DFT (r2SCAN) run on TaPt3Se8 in C2/m, -1.6% uniaxial strain along [001] finished: density of states within about 0.4 eV of the Fermi level = 0.255 states/eV per atom
SG4 run on Tl-2212 (Ba2CaCu2Tl2O8), under an applied pressure of 12 GPa finished: density of states within about 0.4 eV of the Fermi level = 0.154 states/eV per atom
AM05 run on C1 Cr1 Mn1 Sc2 Si2 in #8, Cm ordered phase, 33% dissimilar pairs finished: density of states within about 0.4 eV of the Fermi level = 0.609 states/eV per atom, spin polarisation near the Fermi level = 10.64 %, largest spin moment on one atom = 0.940 μB
DFT (r2SCAN) run on Ga1 Mn2 S8 Ti3 in #166 (remark: not the ground state) finished: density of states within about 0.4 eV of the Fermi level = 0.497 states/eV per atom, spin polarisation near the Fermi level = 53.43 %, largest spin moment on one atom = 4.277 μB
hybrid DFT (HSE06) run on HfMo6P4 in P-6m2 finished: density of states within about 0.4 eV of the Fermi level = 0.474 states/eV per atom
r2SCAN+rVV10 run on Mo1 Nb1 Se1 Te3 in #187, -2.25% strain along [1-100], no Poisson relaxation finished: density of states within about 0.4 eV of the Fermi level = 0.546 states/eV per atom, energy relative to the unstrained cell = 5.312 meV/atom, uniaxial stress, positive in tension = -2.813 GPa
BEEF-vdW run on Co6 Fe4 Pd5 Pt1 in #2 (remark: doubtful: the cells may differ in a second way, such as a distortion that only some of them made, so their differences needn't come from the stated change) finished: density of states within about 0.4 eV of the Fermi level = 1.038 states/eV per atom, spin polarisation near the Fermi level = -69.43 %, largest spin moment on one atom = 2.773 μB
DFT-PBEsol run on Ti2RhNiAg2Al2 in F222 finished: density of states within about 0.4 eV of the Fermi level = 0.708 states/eV per atom, energy relative to the P-4m2 order = 79.25 meV/atom
DFT-PBEsol run on Cu2CdSnTe4 in P1 (remark: doubtful: it relaxed to a cell whose proportions differ from the given one's by over 8%) finished: density of states within about 0.4 eV of the Fermi level = 0.327 states/eV per atom, energy relative to the I-42m order = 44.30 meV/atom
DFT (LDA) run on Cu1 F6 Pb1 in #148 finished: density of states within about 0.4 eV of the Fermi level = 0.302 states/eV per atom, spin polarisation near the Fermi level = -90.43 %, largest spin moment on one atom = 0.712 μB
rVV10 run on Hf1 S2 Se1 Te3 Zr2 in #1 finished: density of states within about 0.4 eV of the Fermi level = 0.251 states/eV per atom, energy relative to the Cm order with 44% unlike pairs = -5.221 meV/atom
DFT (LDA) run on Mo3 S7 Se1 V1 in #8 finished: density of states within about 0.4 eV of the Fermi level = 0.310 states/eV per atom
DFT (LDA) run on HfIr6Ge6 in P6/mmm finished: density of states within about 0.4 eV of the Fermi level = 0.301 states/eV per atom
DFT (r2SCAN) run on gallium(III) arsenide in #63, with the lattice vectors of InAs finished: density of states within about 0.4 eV of the Fermi level = 0.410 states/eV per atom
LDA (VWN) run on spinel CuCr2Te4, parallel spin alignment finished: density of states within about 0.4 eV of the Fermi level = 0.321 states/eV per atom, spin polarisation near the Fermi level = 41.06 %, largest spin moment on one atom = 2.825 μB; vs expt.: CuCr2Te4 (spinel, Fd-3m): ordered moment = 1.982 μB (for Cr, 298 K, B site)
MS-PBEl run on Cu4 Ge4 Y3 in #71, under uniaxial strain of +3% in the [001] direction (remark: doubtful: the average over energy may be far from the value at the Fermi level itself, and can even change the other way) finished: density of states within about 0.4 eV of the Fermi level = 0.223 states/eV per atom
DFT-PBEsol run on Al2 Ni1 Pt1 in #123, P4/mmm ordered phase, 33% dissimilar pairs finished: density of states within about 0.4 eV of the Fermi level = 0.415 states/eV per atom
MS-PBEl run on Sr4Pd2Au in R3m, R3m order with 75% unlike pairs finished: density of states within about 0.4 eV of the Fermi level = 0.542 states/eV per atom
hybrid DFT (HSE06) run on B3 Cr5 in #140, under an applied pressure of 6 GPa finished: density of states within about 0.4 eV of the Fermi level = 0.509 states/eV per atom
hybrid DFT (HSE06) run on Co1 Ge1 Zr1 in #62 finished: density of states within about 0.4 eV of the Fermi level = 0.457 states/eV per atom
r2SCAN+SOC run on WCo in Pmma finished: density of states within about 0.4 eV of the Fermi level = 0.856 states/eV per atom
hybrid DFT (HSE06) run on Pd2 Pu1 Si2 in #139, +0.8% equibiaxial strain in (110) finished: density of states within about 0.4 eV of the Fermi level = 0.474 states/eV per atom
mBEEF run on Pd3 Se7 Ta1 Te1 in #6, under uniaxial strain of -2.4% in the [001] direction finished: density of states within about 0.4 eV of the Fermi level = 0.399 states/eV per atom
DFT-PBEsol run on In3 La6 P1 Se2 in #12 finished: density of states within about 0.4 eV of the Fermi level = 0.741 states/eV per atom, shear modulus (Hill average) = 24.77 GPa, Young's modulus (Hill average) = 64.91 GPa, Poisson's ratio (Hill average) = 0.310, longitudinal speed of sound in a polycrystal = 3.789 km/s, transverse speed of sound in a polycrystal = 1.987 km/s